crystal & symmetry & case & functional & remark & result \\
\hline
low quartz (O$_{2}$Si) & - & Sc$_{\mathrm{Si}}$ center, charge +1, spin 1, about C1 symmetry, nucleus: O with 2 Si at 1.61 Å, 2.57 Å from the atom with the most spin & DD-PBE0 on HSE06 geometries & a lower, rearranged state exists & ¹⁷O isotropic hyperfine coupling constant -8.79 MHz; anisotropic ¹⁷O hyperfine coupling constant b (A∥ = a + 2b) -1.96 MHz; ¹⁷O quadrupole coupling constant -5.47 MHz; atomic spin population (Voronoi partitioning) 0.020 electrons \\
monoclinic HfO2 & P21/c & vacancy of O, charge -1, spin 1/2, on the O site with 4 Hf at a mean 2.20 Å, about C1 symmetry, nucleus: O with 3 Hf at 2.04 to 2.12 Å, 5.14 Å from the atom with the most spin & PBEsol on HSE06 geometries & - & ¹⁷O isotropic hyperfine coupling constant -5.46 MHz; anisotropic ¹⁷O hyperfine coupling constant b (A∥ = a + 2b) -0.58 MHz; ¹⁷O quadrupole coupling constant -0.79 MHz; atomic spin population (Voronoi partitioning) 0.005 electrons \\
α-Al$_{2}$O$_{3}$ & - & P$_{\mathrm{O}}$ center, charge 0, spin 1/2, about C2 symmetry, nucleus: O with 4 Al at 1.86 to 2.03 Å, 2.73 Å from the atom with the most spin, mean of 2 alike & r²SCAN on HSE06 geometries & in a test radical the isotropic part was over 25% off the all-electron value & ¹⁷O isotropic hyperfine coupling constant -10.3 MHz; anisotropic ¹⁷O hyperfine coupling constant b (A∥ = a + 2b) -4.30 MHz \\